formula & space group & theory & computed band gap [eV] & lab value \\
\hline
chalcopyrite CuGaS2 & I-42d & r²SCAN & 1.2 & band gap 2.4 eV (chalcopyrite, direct) \\